DFT results

## Cs2La2AsS2 in R-3m
optB86b-vdW results
E_f: -1.58 eV per atom

## Zr3N in R-3c, (11-23) surface
DFT-r2SCAN results
WF: 3.74 eV

## Li2In3GaAs2Te2Se2 in P-4m2
r²SCAN+rVV10 results
theoretical energy gap: 0.49 eV

## Ca2LaCd2Ge2O8(AsO4) in I4_1/acd
DFT-r2SCAN results
shear modulus μ: 46 GPa
Young's modulus: 121 GPa